Crystal & Space group & Theory & Volumetric mass density [g/cm³] \\
\hline
orthorhombic Cs$_2$CoO$_3$ & Cmce & r²SCAN+U & 4.76 \\